DFT results

At the LMBJ level, YAlO3 in Pnma (+3% biaxial strain in the (100) plane) (remark: doubtful) shows a m$_{h}$* (harmonic average over directions) of 1.211 mₑ.
At the rVV10 level, C5FeSe5 in C2/c shows an electron effective mass m* of 2.81 mₑ.
According to rigid-ion Morse (force field), reidite (ZrSiO4) in I41/a (+0.75% biaxial strain in the (110) plane) has an E$_{strained}$ − E$_{unstrained}$ of 1.695 meV/atom and an average in-plane stress (σ$_{xx}$ + σ$_{yy}$)/2 (tensile > 0) of 3.592 GPa.
At the DFT-HSE06 level, Cr$_{7}$V in I4/mmm (under 2 GPa pressure) shows a calculated energy gap of 0.0 eV.
At the DFT-r2SCAN level, MoCdF$_{6}$ in R$\bar{3}$ (-1.6% biaxial strain parallel to (0001)) shows a total magnetic moment per atom of 0.2 Bohr magnetons per atom.
According to WC, Sc2CrNi9 in P4/mmm has a density of electronic states g(E) within roughly 0.4 eV on either side of the Fermi level of 0.859 states/eV per atom, a spin polarisation near the Fermi level of 31.57 % and a largest on-site spin moment of 1.135 Bohr magnetons.
At the DFT (LDA) level, CaPbTeO6 in P312 (on the lattice of SrPbTeO6) shows an electron effective mass m* of 0.38 mₑ.
At the r²SCAN+rVV10 level, Sn$_{4}$S$_{2}$OSe$_{3}$Te$_{2}$ in Pm (+1.6% biaxial strain parallel to (001)) shows a longest S–X distance (X = first-shell neighbor) of 2.654 angstrom and an out-of-plane strain ε$_{⊥}$ for the (001) orientation of -1.447 %.